| crystal | space group | case | theory | average lateral strain [%] |
|---|---|---|---|---|
| Zr2SeTe3 | P3m1 | +1.2% uniaxial strain along [1-100] | rVV10 | -0.338 |
| α-WO₃ | P4/ncc | +3% [110] uniaxial strain | DFT (PBEsol) | 0.306 |
| ScInN2 | P4/mmm | +3.6% uniaxial strain along [110] | DFT (PBE) | -0.944 |
| Pb3 Se4 Sn1 | P4/mmm | +2.4% [110] uniaxial strain | DFT (PBE) | -0.138 |
| Co1 Ni1 Ru1 Si6 | P3m1 | -1% [11̄00] uniaxial strain | DFT (PBEsol) | 0.348 |
| Mo1 S4 V1 | P3̄m1 | +1% [11̄00] uniaxial strain | PBE+D3(BJ) | -0.188 |
| La3 N3 O4 Ti2 | I4̄m2 | -2% [110] uniaxial strain | DFT (PBE) | 0.589 |
| Cd1 Hg1 Te4 Zn2 | I4̄ | +2.25% [110] uniaxial strain | DFT (PBEsol) | -0.716 |
| Cu1 I1 | P4/nmm | +1% [110] uniaxial strain | PBE+D3(BJ) | -0.467 |
| ordered Sn₀.₁₂₅Si₀.₈₇₅C | P3m1 | +3% [112̄0] uniaxial strain | DFT (PBE) | -0.460 |
| Si2 Sr1 Y2 | P4mm | -1% [001] uniaxial strain | DFT (PBE) | 0.346 |
| tetragonal BaFe₂As₂ | I4/mmm | -1.6% [001] uniaxial strain | DFT (PBEsol) | 0.485 |
| w-BN | P6₃mc | +0.5% [0001] uniaxial strain | DFT (PBEsol) | -0.028 |
| As2 Fe2 Li1 Zn1 | P4mm | +2% [001] uniaxial strain | DFT (PBE) | -0.472 |
| As1 Ga4 N3 | P3m1 | +3% [11̄00] uniaxial strain | DFT-LDA | -0.785 |
| N5 Nb1 Ti4 | R3̄m | +0.8% [0001] uniaxial strain | DFT (PBEsol) | -0.237 |
| ordered In₀.₅Ga₀.₅S | P6̄m2 | -1.5% [0001] uniaxial strain | PBE+D3(BJ) | 0.183 |
| C1 Na2 Se1 Zn2 | P4mm | -1.5% [110] uniaxial strain | DFT (PBEsol) | 0.355 |
| Bi2 O2 Se1 | I4/mmm | +3% [001] uniaxial strain | DFT (PBEsol) | -0.548 |
| AlBN2 | P3m1 | +1.2% uniaxial strain along [0001] | DFT (PBEsol) | -0.218 |
| As2 Mg1 Sn1 | R3m | -4.5% [0001] uniaxial strain | DFT (PBEsol) | 1.010 |
| K1 Mg1 N2 Sc1 | P4̄m2 | +1.6% [001] uniaxial strain | DFT (PBEsol) | -0.073 |
| Ag1 Al2 Cu4 Ni1 | R3m | +0.8% [112̄0] uniaxial strain | DFT (PBEsol) | -0.341 |
| D022 VNi₃ | I4/mmm | +0.5% [001] uniaxial strain | DFT (PBEsol) | -0.169 |
| K1 La1 O6 Ti2 | I4̄2m | -1% [001] uniaxial strain | DFT (PBEsol) | 0.301 |
| Ca1 Cu2 O2 | I4₁/amd | +1.6% [110] uniaxial strain | DFT (r2SCAN) | -0.445 |
| chalcopyrite CuInS₂ | - | +1.5% [110] uniaxial strain | DFT (PBEsol) | -0.503 |
| beta-MnO₂ | P4₂/mnm | +0.75% [110] uniaxial strain | DFT (PBEsol) | -0.121 |
| Ba1 Nb1 O6 Sc1 Sr1 | P4/nmm | -1.2% [110] uniaxial strain | DFT (PBE) | 0.274 |
| MgSnCSe | R3m | -2.4% uniaxial strain along [11-20] | DFT (PBEsol) | 0.690 |
| Co4 Fe5 Ni3 Pt2 | P4mm | -1.5% [001] uniaxial strain | DFT (PBE) | 0.638 |
| hexagonal CrSi₂ | - | -2.4% [0001] uniaxial strain | DFT (r2SCAN) | 0.554 |